With HSE06 ΔSCF, we obtain for an O atom (bonded to 1 P at 1.61 Å and 1 Si at 1.61 Å with an angle of 173°; bonded to the added P; 3.8 Å into the amorphous SiO2 from the interface) at a Si dangling bond (backed by three O) with P in place of the Si (charge 0; 3.1 Å into the amorphous SiO2 from the interface) in a stack of SiO<sub>2</sub>/Si(001) interface (remark: atoms' shifts narrowly missed their lab check; one small model of the interface) a core-level O 1s binding-energy shift (relative to the mean line inside the amorphous SiO2 without the defect) of -0.15 eV.

With HSE06 ΔSCF on r2SCAN geometries, we obtain for an O atom (neighbours Ga at 1.93 Å (which has 4 O), Ga at 1.96 Å (3 O), Ga at 2.01 Å (4 O), In at 2.41 Å (5 O); 2.36 Å from the defect) at an O vacancy (charge 0; the missing O was bonded to 3 Ga; nearest metals Ga at 1.4 Å, Ga at 1.7 Å, Ga at 2.1 Å, Ga at 3.5 Å and Ga at 3.5 Å) in amorphous In-Ga-Zn-O (In:Ga:Zn = 1:3:2) (remark: not checked against measurements; a learned potential made the glass) a core-level O 1s binding-energy shift (relative to its element's mean in the defect-free film) of 0.86 eV.

With LAK ΔSCF on r2SCAN geometries, we obtain for the O atom (of those within 4 Å) whose 1s level changes most at an O vacancy holding one H (charge -1; with two electrons trapped on metals) in amorphous In-Ga-Zn-O (In:Ga:Zn = 1:1:4) (remark: not checked against measurements; a learned potential made the glass; without the cell's charged background, about 0.2 eV higher per unit of positive charge; most sites may ionize in a larger cell; some sites include a lasting rearrangement of the glass; most sites are probably less stable than at charge +1) a core-level O 1s binding-energy shift (relative to its element's mean in the defect-free film, mean over 12 sites) of -0.51 eV, a core-level O 1s binding-energy shift (relative to its element's mean in the defect-free film, lowest of 12 sites) of -1.47 eV and a core-level O 1s binding-energy shift (relative to its element's mean in the defect-free film, highest of 12 sites) of 0.35 eV.

With r2SCAN ΔSCF, we obtain for Ge<sub>Ga</sub>-Va<sub>Ga</sub> in monoclinic Ga<sub>2</sub>O<sub>3</sub> (charge -2, on the Ga site with 4 O at 1.84 to 1.87 Å, atom: O with 3 Ga at 1.89 to 1.94 Å, 2.0 Å from the defect) (remark: such values missed their lab check) a core-level O 1s binding-energy shift (relative to the same site in the perfect crystal) of -1.93 eV, a core-level O 1s binding-energy shift (relative to the mean over O's sites in the perfect crystal) of -1.83 eV, an initial-state part of the O 1s shift (relative to the same site in the perfect crystal) of -2.02 eV and a final-state (screening) part of the O 1s shift (relative to the same site in the perfect crystal) of 0.09 eV.

With PBEsol ΔSCF on r2SCAN+rVV10 geometries, we obtain for an O atom (in C7H6O; bonded to C, and to Si of the surface) of reacted benzaldehyde (turned into C8H9O (with CH3 from the slab, on Si)) on SiO<sub>2</sub>(101) (α-cristobalite, OSiMe3: 2.4 nm⁻², OH: 2.4 nm⁻²) (coverage 0.61 per nm²) (remark: not checked against measurements; one of several forms of this termination; other products may be lower) a core-level O 1s binding-energy shift (relative to O bonded to C in gaseous benzaldehyde) of -0.89 eV.

Calculations on an O atom (of a hydroxyl; neighbours Ga at 1.97 Å (which has 5 O), In at 2.14 Å (5 O); H at 0.987 Å; 0.99 Å from the defect) at an O vacancy holding two H (charge +2; as one H on metal and a hydroxyl; the missing O was bonded to 3 In and 1 Zn; nearest metals In at 2.1 Å, In at 2.1 Å, In at 2.6 Å, Zn at 2.7 Å and Ga at 3.2 Å) in amorphous InGaZnO4 (cooled at 3 K/ps) with r2SCAN ΔSCF (remark: a learned potential made the glass; without the cell's charged background, about 0.2 eV higher per unit of positive charge) yield a core-level O 1s binding-energy shift (relative to its element's mean in the defect-free film) of 1.16 eV.

Calculations on an O atom (in CH4AlO; bonded to H and Al; accepting an H bond from O) of the adsorbed product of the step O-AlMe2* + H2O → O-AlMe(OH)* + CH4 (earlier: AlMe3 monomer binds at O-H and loses Me as CH4) on hydroxyl-terminated α-Al<sub>2</sub>O<sub>3</sub>(0001) at a bridging OH coverage of 15.3 nm⁻² (coverage 0.73 per nm²) with PBEsol ΔSCF on r2SCAN+rVV10 geometries (remark: not checked against measurements; the product may have lower forms) yield a core-level O 1s binding-energy shift (relative to O bonded to 2 H in gaseous H2O) of -4.60 eV.

With HSE06 ΔSCF, we obtain for an O atom (bonded to 1 C at 1.45 Å and 1 Si at 1.62 Å with an angle of 126°; 0.6 Å into the amorphous SiO2 from the interface at the C face (000-1) of 4H-SiC) in a stack of SiO<sub>2</sub> on polar 4H-SiC surfaces (remark: atoms' shifts narrowly missed their lab check; one small model of the interface) a core-level O 1s binding-energy shift (relative to the mean line inside the amorphous SiO2) of -0.36 eV.

With HSE06 ΔSCF on r2SCAN geometries, we obtain for an O atom (of a hydroxyl; neighbours Ga at 2.07 Å (which has 5 O), In at 2.27 Å (5 O), In at 2.35 Å (6 O); H at 0.969 Å; 0.97 Å from the defect) at interstitial H (charge -1; as a hydroxyl; nearest metals Ga at 2.4 Å, In at 2.6 Å, In at 2.7 Å, In at 3.2 Å and In at 3.2 Å) in amorphous In-Ga-Zn oxide (In:Ga:Zn = 2:2:1) (remark: a learned potential made the glass; metals trap two of the electrons, and in HSE06 such forms are almost never as stable as charge +1; includes a lasting rearrangement of the glass; without the cell's charged background, about 0.2 eV higher per unit of positive charge) a core-level O 1s binding-energy shift (relative to its element's mean in the defect-free film) of 0.87 eV.

With HSE06 ΔSCF, we obtain for an O atom (bonded to 2 Si at 1.65 to 1.66 Å with an angle of 139°; 2.6 Å from the defect's centre; 2.9 Å into the amorphous SiO2 from the Si/SiO2 interface at the channel's upper face) at an O vacancy (charge 0; 2.2 Å into the amorphous SiO2 from the Si/SiO2 interface at the channel's upper face) in a stack of HfO<sub>2</sub>/SiO<sub>2</sub>/Si(001) (remark: atoms' shifts narrowly missed their lab check; one small model of the interface) a core-level O 1s binding-energy shift (relative to the same atom without the defect) of -0.38 eV.

With r2SCAN ΔSCF, we obtain for the O atom (of those within 4 Å) whose 1s level changes most at interstitial H (charge -1) in amorphous In2O3 (remark: not checked against measurements; a learned potential made the glass; without the cell's charged background, about 0.2 eV higher per unit of positive charge; some sites include a lasting rearrangement of the glass; most sites probably have a lower form) a core-level O 1s binding-energy shift (relative to its element's mean in the defect-free film, mean over 16 sites) of -0.32 eV, a core-level O 1s binding-energy shift (relative to its element's mean in the defect-free film, lowest of 16 sites) of -0.85 eV, a core-level O 1s binding-energy shift (relative to its element's mean in the defect-free film, highest of 16 sites) of 0.09 eV, a core-level O 1s binding-energy shift (relative to its element's mean in the defect-free film, mean over the 6 sites where it's bonded to 3 In) of -0.50 eV and a core-level O 1s binding-energy shift (relative to its element's mean in the defect-free film, mean over the 10 sites where it's bonded to 4 In) of -0.21 eV.

Calculations on an O atom (bonded to 2 Si at 1.60 to 1.61 Å with an angle of 147°; 5.7 Å into the amorphous SiO2 from the interface) in a stack of GaN(1-100) with an overlayer of SiO<sub>2</sub> with HSE06 ΔSCF (remark: atoms' shifts narrowly missed their lab check; one small model of the interface) yield a core-level O 1s binding-energy shift (relative to the mean line inside the amorphous SiO2) of -0.15 eV.

With LAK ΔSCF on r2SCAN geometries, we obtain for an O atom (of a hydroxyl; neighbours Zn at 1.90 Å (which has 4 O), In at 2.10 Å (6 O); H at 1.011 Å; 1.01 Å from the defect) at interstitial H (charge -1; as a hydroxyl; nearest metals Zn at 2.3 Å, Zn at 2.4 Å, In at 2.5 Å, In at 2.7 Å and In at 3.3 Å) in amorphous In-Ga-Zn-O (In:Ga:Zn = 2:1:2) (remark: a learned potential made the glass; metals trap two of the electrons, and in HSE06 such forms are almost never as stable as charge +1; includes a lasting rearrangement of the glass; without the cell's charged background, about 0.2 eV higher per unit of positive charge) a core-level O 1s binding-energy shift (relative to its element's mean in the defect-free film) of 0.43 eV.

With PBEsol ΔSCF on HSE06 geometries, we obtain for an O atom (bonded to 1 H at 0.96 Å, 1 Si at 1.83 Å and 1 Hf at 2.19 Å; bonded to the added H; 0.7 Å into the amorphous SiO2 from the interface) at interstitial H (charge +1; 1.5 Å into the amorphous SiO2 from the interface) in a stack of monoclinic HfO2(001) on amorphous SiO2 (remark: atoms' shifts narrowly missed their lab check; one small model of the interface; includes this model's interface dipole) a core-level O 1s binding-energy shift (relative to the mean line inside the monoclinic HfO2 without the defect) of 2.26 eV, an initial-state part of the O 1s shift (relative to the mean line inside the monoclinic HfO2 without the defect) of 0.97 eV and a final-state (screening) part of the O 1s shift (relative to the mean line inside the monoclinic HfO2 without the defect) of 1.29 eV.

With r2SCAN ΔSCF, we obtain for an O atom (neighbours Ga at 1.81 Å (which has 4 O), In at 2.07 Å (5 O), In at 2.14 Å (6 O)) in amorphous In-Ga-Zn-O (In:Ga:Zn = 3:1:1) (defect-free, quenched sample 2) (remark: not checked against measurements; a learned potential made the glass) a core-level O 1s binding-energy shift (relative to its element's mean in the defect-free film) of 0.39 eV.

Calculations on an O atom (bonded to 1 Ga at 1.97 Å, 2 Zn at 1.98 to 1.99 Å and 1 In at 2.07 Å; 1.0 Å into the amorphous InGaZnO4 from the interface) in a stack of amorphous SiO2 on amorphous InGaZnO4 with r2SCAN ΔSCF on HSE06 geometries (remark: atoms' shifts narrowly missed their lab check; one small model of the interface) yield a core-level O 1s binding-energy shift (relative to the mean line inside the amorphous InGaZnO4) of 0.04 eV.

Calculations on an O atom (bonded to 1 C at 1.46 Å and 2 Al at 1.88 to 1.90 Å; 0.4 Å into the amorphous Al2O3 from the interface at the C face (000-1) of 4H-SiC) in a stack of Al2O3 on 4H-SiC(0001) with r2SCAN ΔSCF on HSE06 geometries (remark: atoms' shifts narrowly missed their lab check; one small model of the interface) yield a core-level O 1s binding-energy shift (relative to the mean line inside the amorphous Al2O3) of 0.10 eV.

Calculations on an O atom (neighbours Ga at 1.96 Å (which has 4 O), Zn at 2.01 Å (4 O), In at 2.05 Å (4 O); 1.81 Å from the defect) at an O vacancy (charge +2; the missing O was bonded to 3 In and 1 Ga; nearest metals Ga at 1.6 Å, In at 2.1 Å, In at 2.5 Å, In at 2.8 Å and In at 3.3 Å) in amorphous In-Ga-Zn-O (In:Ga:Zn = 4:1:1) with HSE06 ΔSCF on r2SCAN geometries (remark: not checked against measurements; a learned potential made the glass; without the cell's charged background, about 0.2 eV higher per unit of positive charge) yield a core-level O 1s binding-energy shift (relative to its element's mean in the defect-free film) of 0.33 eV.

Calculations on an O atom (in OH; bonded to H, and to 2 Ru of the surface) of the adsorbed product of the step H2O → OH* + H* (H2O dissociates at a bond to H) on (2×2)-O/Ru(0001) (0.25 ML, hcp hollow) (coverage 0.99 per nm²) with RPBE ΔSCF on r2SCAN+rVV10 geometries (remark: not checked against measurements; the product may have lower forms) yield a core-level O 1s binding-energy shift (relative to O bonded to 2 H in gaseous H2O, after adding the adsorbate-free surface's work function) of -4.03 eV.

Calculations on an O atom (of a hydroxyl; neighbours Ga at 1.89 Å (which has 4 O), In at 2.22 Å (6 O); H at 0.966 Å; 0.97 Å from the defect) at interstitial H (charge +1; as a hydroxyl; nearest metals Ga at 2.5 Å, In at 2.7 Å, In at 3.0 Å, In at 3.3 Å and Zn at 3.5 Å) in amorphous In-Ga-Zn-O (In:Ga:Zn = 2:1:1) with LAK ΔSCF on r2SCAN geometries (remark: a learned potential made the glass; without the cell's charged background, about 0.2 eV higher per unit of positive charge) yield a core-level O 1s binding-energy shift (relative to its element's mean in the defect-free film) of 2.44 eV.

Calculations on an O atom (bonded to 1 Zn at 1.89 Å and 2 In at 2.02 to 2.03 Å; 7.1 Å into the amorphous In3GaZn2O8 from the interface) in a stack of amorphous In<sub>3</sub>GaZn<sub>2</sub>O<sub>8</sub> capped with amorphous Al<sub>2</sub>O<sub>3</sub> with HSE06 ΔSCF (remark: atoms' shifts narrowly missed their lab check; one small model of the interface) yield a core-level O 1s binding-energy shift (relative to the mean line inside the amorphous In3GaZn2O8) of -1.09 eV.

With LAK ΔSCF on r2SCAN geometries, we obtain for an O atom (neighbours In at 2.05 Å (which has 5 O), In at 2.09 Å (6 O), Zn at 2.10 Å (4 O), In at 2.56 Å (5 O); 2.44 Å from the defect) at interstitial H (charge -1; as H on metal; nearest metals Zn at 1.7 Å, In at 2.0 Å, In at 2.6 Å, Zn at 3.0 Å and Ga at 3.1 Å) in amorphous In-Ga-Zn-O (In:Ga:Zn = 1:2:1) (remark: not checked against measurements; a learned potential made the glass; usually not the lowest form at this charge; without the cell's charged background, about 0.2 eV higher per unit of positive charge) a core-level O 1s binding-energy shift (relative to its element's mean in the defect-free film) of -0.88 eV.

Calculations on an O atom (bonded to 4 Zr at 2.10 to 2.25 Å; 5.0 Å into the amorphous ZrO2 from the SiO2/ZrO2 interface nearest the channel's upper face) in a stack of ZrO<sub>2</sub>/SiO<sub>2</sub>/Si(001) with r2SCAN ΔSCF on HSE06 geometries (remark: atoms' shifts narrowly missed their lab check; one small model of the interface; a final state kept from drawing electrons into an empty level; includes this model's interface dipole) yield a core-level O 1s binding-energy shift (relative to the mean line inside the amorphous SiO2 on the channel's upper face) of -1.35 eV.

With HSE06 ΔSCF on r2SCAN+rVV10 geometries, we obtain for an O atom (bonded to Mo) of intact adsorbed MoO2Cl2 on hydroxyl-covered monoclinic HfO<sub>2</sub>(-111) with OH densities of 2.3 nm⁻² (terminal) and 2.3 nm⁻² (bridging) (coverage 0.76 per nm²) (remark: not checked against measurements) a core-level O 1s binding-energy shift (relative to O bonded to Mo in gaseous MoO2Cl2) of -2.37 eV.